DFT results

Formula, Space group, System, Theory, Remark, Surface energy [J m-2], experiment
PdSeS, P2₁/c, "(001) surface plane, 8.5 Å thick layer", DFT (PBEsol), -, 0.6, -
Ti₃CN₂, I4/mmm, "(001) surface plane, 19.1 Å thick layer", PET-MAD-S 1.6 (machine-learned potential), -, 1.3, -
FeCo, Pm3̄m, "(110) surface plane, 7.7 Å thick layer", PET-OMat-S (machine-learned potential), -, 2.3, -
NiCo₂Fe₃, P3̄m1, "(112̄0) surface plane, 4.0 Å thick layer", r2SCAN+rVV10, doubtful: it includes the strain energy of another functional's geometry, 2.6, -
ZrSiS (zirconium silicon sulfide), P4/nmm, "(100) surface plane, 3.5 Å thick layer", r2SCAN meta-GGA, -, 1.1, -
D019 GaTi₃, -, "(0001) surface plane, 16.1 Å thick layer", DFT (PBEsol), -, 2.2, -
TiHfCN, P4/mmm, "(110) surface, 4.5 Å film", PET-MAD-S 1.6 (machine-learned potential), -, 1.7, -
GeSi₂N₄, P2₁/m, "(010) surface plane, 7.4 Å thick layer", DFT (PBEsol), -, 2.6, -
Ca2SbBr, P-6m2, "(11-20) surface, 5.3 Å film", PET-OMat-S (machine-learned potential), -, 0.3, -
ZrSiO₄ (zirconium silicate), F4̄3m, "(110) surface plane, 5.8 Å thick layer", DFT (PBEsol), -, 1.4, -
CoMo₂, I4/mcm, "(101) surface plane, 9.2 Å thick layer", DFT (PBEsol), -, 3.3, -
Fe (iron), Fm3̄m, "(001) surface plane, 3.4 Å thick layer", DFT (PBE), doubtful, 3.3, Fe (Im-3m): mean surface energy 2.17 J/m²